RhSi (space group Pnma, no. 62), Zn_{i} diffusion, b is the shortest and c the longest lattice vector | DFT-r2SCAN | zinc Bader net charge in the minimum-energy state 0.07 e | local magnetic moment on Zn in the most stable configuration 0 Bohr magnetons | ΔV_rel (ground state) 15.5 Å3 | shortest Zn–Si interatomic distance in the most stable configuration 2.22 angstrom | shortest Zn–Rh interatomic distance in the most stable configuration 2.43 angstrom
bare cubic zinc-blende ZnS(110), etch step SF4(g) → F (on 1 Zn) + SF3 (on 1 S and 1 Zn) (SF4 breaking its S-F bond), 1.22 nm² supercell | transition-state theory on ωB97M-V//r2SCAN+rVV10 (remark: not checked against measurements) | log10 of the reaction rate per free site (s⁻¹) from the gas at 1 Torr and 25 °C -16.2 | log10 of the reaction rate per free site (s⁻¹) from the gas at 1 Torr and 250 °C -8.8 | log10 of the reaction rate per free site (s⁻¹) from the gas at 1 Torr and 600 °C -4.6 | common logarithm of the elementary-step rate constant in s⁻¹ at 25 °C, referenced to the adsorbed state -14.2 | common logarithm of the elementary-step rate constant in s⁻¹ at 250 °C, referenced to the adsorbed state -2.8 | common logarithm of the elementary-step rate constant in s⁻¹ at 600 °C, referenced to the adsorbed state 3.3
zinc-blende CdTe, Zn_{i} defect | DFT-HSE06 (remark: a further charge may be stable; a lower state may be missing; this method missed its lab check) | highest stable charge state 2 e | lowest stable net charge 0.00 e
prereaction complex for the insertion HfI4(g) + SiHCl(g) → Hf(SiHClI)I3(g), total electron spin 0 | r2SCAN-D4//ωB97X-D3(BJ) (remark: not checked against measurements) | H − H(separated reactants) at 298 K -83.8 kJ/mol
SrZrO3 perovskite (1 Al replacing Zr, 1 H interstitial, 8-f.u. cell), most stable configuration found, fully relaxed, P1 symmetry, pseudocubic a ≤ b ≤ c | DFT (LDA) (remark: the same calculation in PBEsol on the r2SCAN+rVV10 structure missed its lab check) | clamped-ion permittivity ε∞,a 4.61 | bb component of the electronic dielectric tensor 4.43 | c-axis electronic dielectric constant 4.59
amorphous indium gallium zinc oxide with an atomic ratio of In:Ga:Zn = 3:2:1, In atom (bonded to 6 O; 3.46 Å from the defect) at an O vacancy holding two H (charge +2; as one H on metal and a hydroxyl; the missing O was bonded to 2 In and 1 Ga; nearest metals In at 2.0 Å, In at 2.1 Å, Ga at 2.8 Å, Ga at 3.0 Å and Ga at 3.4 Å) | LAK on r2SCAN geometries (remark: such values missed their lab check, which had only other elements; a learned potential made the glass) | quadrupole coupling constant C_Q of ¹¹⁵In -224 MHz
Ru(0001) with a (2×2) O adlayer at quarter-monolayer coverage in hcp hollows, band of the Mo-O stretch of O bonded to Mo and Ru (one mode per cell) at the reacting site after the step MoO2Cl2 → MoO2Cl* + Cl*, 1.0 nm² surface cell | r2SCAN+rVV10 (remark: not checked against measurements; the product may have lower forms) | IR band intensity per simulation cell (electric field along the surface normal) 1.4 km/mol
hydroxylated β-Ga2O3(010) with 5.8 terminal and 5.8 bridging OH/nm², reaction O-H* + O-ZnEt* → (O)2Zn* + C2H6 (later ligand exchange; following O-H* + ZnEt2 → O-ZnEt* + C2H6; the grafted Zn is bonded to one O and two OH of the surface), 1.37 nm² supercell | rev-vdW-DF2//r2SCAN+rVV10 (remark: r2SCAN+rVV10 missed its lab check on barriers; a higher saddle may lie on the way) | forward activation energy 1.29 eV | energy barrier of the reverse surface reaction, from adsorbed products 1.59 eV
gaseous CuCl(thf), name: chloro(tetrahydrofuran)copper | G0W0@ωB97X-D3(BJ)//ωB97X-D3(BJ) (remark: not checked against measurements) | EB of occupied level 7 (numbered from the HOMO, degenerate levels grouped) 12.2 eV | EB of occupied level 8 (numbered from the HOMO, degenerate levels grouped) 13.2 eV | EB of occupied level 9 (numbered from the HOMO, degenerate levels grouped) 13.7 eV | EB of occupied level 10 (numbered from the HOMO, degenerate levels grouped) 14.3 eV | EB of occupied level 11 (numbered from the HOMO, degenerate levels grouped) 15.5 eV | EB of occupied level 12 (numbered from the HOMO, degenerate levels grouped) 15.9 eV
zinc-blende GaAs (space group F-43m), Ga on As's site next to a vacancy of As, in its lowest form at each charge | DFT-HSE06 | relaxation volume in charge state +1 with the Fermi level at the valence band maximum 24.2 Å3 | relaxation volume (charge state +1, electron reservoir at the CBM) 43.0 Å3 | min. slope of formation energy vs. (001) biaxial tensile strain across orientational variants of the defect, q = +1, EF = VBM -145 meV/% | maximum dE_f/dε over defect orientations for biaxial tensile strain in the (001) plane, q = +1, EF at the VBM -85 meV/% | strain derivative of the defect formation energy for uniaxial stress along [110] (tensile strain positive), charge state +1, EF at the VBM, minimum over defect orientations -75 meV/% | maximum strain derivative of the defect formation energy over orientations, uniaxial tension along [110], charge state +1, Fermi level at the VBM -16 meV/%
amorphous ternary oxide containing indium and zinc in a mole ratio of 1 to 2, O atom (neighbours Zn at 1.94 Å (which has 4 O), Zn at 1.95 Å (4 O), Zn at 1.96 Å (4 O), In at 2.12 Å (6 O)), pristine, quenched model 1, 1 eV broadening, energies calibrated against the measured ZnO peak | r2SCAN with a full core hole (remark: such values missed their lab check; a learned potential made the glass) | rising-edge energy at 0.25 Mb in the O K-edge absorption spectrum 532.17 eV | E_centroid (O K-edge XAS, 528–548 eV) 539.02 eV | photon energy of the 1st of 3 absorption maxima at the oxygen K edge 534.1 eV | photon energy of O K-edge absorption peak 2 of 3 539.4 eV | O K-edge photoabsorption peak location (no. 3 of 3) 545.7 eV
α-cristobalite SiO2(101) with 4.9 single silanols per nm², gain peak (mostly the O-H stretch of weakly hydrogen-bonded OH bonded to Si) in the infrared difference spectrum (after less before, reacting groups only, field normal to the surface, 20 cm-1 line width) of the step O-Ru(C5H5)* + H2O + H2O → O-Ru(OH)* + CpH + H2O (earlier: RuCp2 binds at O-H and loses Cp as CpH), 1.6 nm² cell | r2SCAN+rVV10 (remark: such values missed their lab check in r2SCAN+rVV10; the product may have lower forms) | harmonic normal-mode frequency 3757 cm-1
HfSSe on SnS2 with the Se plane at the interface (Se-Hf-S upward), AbC BcA stacking, stacking listed bottom to top, anions in uppercase, layers strained to a common in-plane lattice constant | rev-vdW-DF2 with spin-orbit coupling (remark: not checked against measurements) | VB edge position at Γ relative to E_vac on the upper side -5.760 eV | contribution of layer 1 from the bottom to the valence band maximum 0.00 % | contribution of layer 2 from the bottom to the valence band maximum 100 % | vacuum-aligned CBM at M (top-side vacuum reference) -5.398 eV | layer 1 character of the conduction-band minimum (bottom layer = 1) 78 % | layer 2 character of the conduction-band minimum (bottom layer = 1) 22 %
m-HfO2, W_{i} defect, spin magnetic moments of 0 and 1 μB in charge states +6 and +5, respectively | HISS (remark: an unsure charge correction; the host also self-traps holes; such values missed their lab check) | vertical PL energy, valence band hole captured by the defect at q = +5 0.28 eV | optical ionization energy (vertical) for hole detrapping from charge +6 2.33 eV
sinoite (Si2N2O), nearest-neighbor Al_{Si}–Al_{Si} pair, charge 0, spin 1, about C1 symmetry, nucleus: Al with 1 O at 1.68 Å and 3 N at 1.79 to 1.89 Å, part of the defect, 1.86 Å from the atom with the most spin | DD-PBE0 on HSE06 geometries | quadrupole coupling constant CQ(²⁷Al) -9.74 MHz | Voronoi spin population of the atom -0.002 electrons
gaseous MoCl5(NHMe2), name: pentachloro(dimethylamine)molybdenum | G0W0@ωB97X-D3(BJ)//ωB97X-D3(BJ) (remark: not checked against measurements) | EB of occupied level 7 (numbered from the HOMO, degenerate levels grouped) 12.2 eV | EB of occupied level 8 (numbered from the HOMO, degenerate levels grouped) 12.4 eV | EB of occupied level 9 (numbered from the HOMO, degenerate levels grouped) 13.2 eV | EB of occupied level 10 (numbered from the HOMO, degenerate levels grouped) 13.5 eV | EB of occupied level 11 (numbered from the HOMO, degenerate levels grouped) 13.9 eV | EB of occupied level 12 (numbered from the HOMO, degenerate levels grouped) 14.0 eV
wurtzite AlN (space group P63mc, no. 186), nearest-neighbor N_{i}–N_{i} pair, charge +2, Cs symmetry, local vibrational mode: the highest of 4, shared by the defect's N and N | PBEsol at r2SCAN's lattice | mode frequency (harmonic) 1429 cm-1
amorphous ternary oxide containing indium and zinc in a mole ratio of 1 to 3, O atom (neighbours Zn at 1.89 Å (which has 3 O), Zn at 2.07 Å (4 O), In at 2.17 Å (6 O), In at 2.26 Å (5 O); 2.56 Å from the defect) at an O vacancy (charge +2; the missing O was bonded to 1 In and 3 Zn; nearest metals Zn at 2.2 Å, Zn at 2.2 Å, In at 2.6 Å, Zn at 2.6 Å and Zn at 3.5 Å), spectrum broadened by 1 eV, photon energies calibrated using the experimental ZnO peak | LAK with a full core hole on r2SCAN geometries (remark: such values missed their lab check; a learned potential made the glass) | rising-edge energy at 0.25 Mb in the O K-edge absorption spectrum 531.51 eV | E_centroid (O K-edge XAS, 528–548 eV) 538.30 eV | photon energy of the 1st of 3 absorption maxima at the oxygen K edge 534.0 eV | photon energy of O K-edge absorption peak 2 of 3 538.2 eV | O K-edge photoabsorption peak location (no. 3 of 3) 543.9 eV
amorphous indium gallium zinc oxide with an atomic ratio of In:Ga:Zn = 5:1:6, O atom (bonded to 1 In, 1 Ga and 2 Zn; 3.08 Å from the defect) at an O vacancy with one H 2.7 Å away (charge -1; as H on metal; the missing O was bonded to 1 In and 3 Zn; the metals nearest to the vacant site are Zn at 1.6 Å, Zn at 1.8 Å, In at 2.0 Å, Zn at 2.2 Å and Zn at 3.1 Å) | DFT-r2SCAN (remark: such values missed their lab check; a learned potential made the glass; it may ionize in a larger cell; metals trap two of the electrons, and in HSE06 such forms are almost never as stable as charge +1) | nuclear quadrupole coupling constant C_Q of ¹⁷O -3.80 MHz | electric-field-gradient (EFG) asymmetry η 0.05
aqueous Mo-O scission with H3PO4 as the etching species (MoO2(OH)-OMoO2OH cluster for MoO3), pathway other than the lowest located, new ligand first coordinates at the metal center, 2 additional waters treated explicitly, 1 molar etchant | PBE0-D3(BJ)/SMD//B3LYP-D4 (remark: this method missed its lab check; the metal has fewer neighbors than in many solids, so may react far more easily than its film; the metal may hold too few waters; ωB97M-V's barriers on metals are below measured ones; forms with a further bridge, which can be much lower, were left out) | maximum Gibbs energy rise from the reactants or any minimum to a later transition state at 25 °C 32.7 kJ/mol
reaction Rh(cod)(Cp)* → Rh(cyclo[CH2CH2CHCHCH2CHCHCH])(Cp)* + H* on Rh(211) precovered with 11.2 H per nm², 1.78 nm² cell, cod: 1,5-cyclooctadiene | harmonic transition-state theory on r2SCAN+rVV10//rev-vdW-DF2 (remark: the same calculation in rev-vdW-DF2 missed its lab check on clean surfaces' barriers; an adsorbate's ring lies on the surface, and has nearly left its metal; the barrier may be too high, as the path starts above the reactants' lowest state; the slab's lower magnetic state isn't used; may be too fast, as any rise to the separated fragments isn't counted) | log10 k_fwd (s⁻¹) at 200 °C 8.8 | log10 k_fwd (s⁻¹) at 300 °C 9.4 | log10 k_fwd (s⁻¹) at 400 °C 9.9
(111) surface of TiN with every site of the next N layer taken by NH, band of the Mo-Cl stretch of Cl bonded to Mo (mixed with the antisymmetric Ti-N stretch of N bonded to Mo and three Ti; one mode per cell) at the reacting site after the step N-H* + MoO2Cl2 → N-MoO2Cl* + HCl, 0.9 nm² surface cell | DFT-PBEsol (remark: an idealized termination; the product may have lower forms) | average bond length for the stretching mode 2.302 angstrom
As vacancy near the interface of Al2O3 on As-terminated GaAs(001), 3.6 Å into the GaAs from interface 1, the upper As-terminated (001) face of GaAs against Al2O3, at a site bonded to 4 Ga | DFT-HSE06 (remark: one site in one model; the defect moves or rebonds away from this site) | total spin moment in charge state 0 1 Bohr magnetons | shortest Ga-Ga distance across the vacancy in charge state 0 2.72 angstrom | largest atomic Hirshfeld spin population, on Ga, charge state 0 0.38 Bohr magnetons
amorphous ternary oxide containing indium and zinc in a mole ratio of 2 to 1, O atom (bonded to 2 In and 2 Zn at 1.96 to 2.23 Å), undefected host, quenched structure no. 4 | HSE06 on r2SCAN geometries (remark: such values missed their lab check; a learned potential made the glass) | nuclear quadrupole coupling constant C_Q of ¹⁷O 1.96 MHz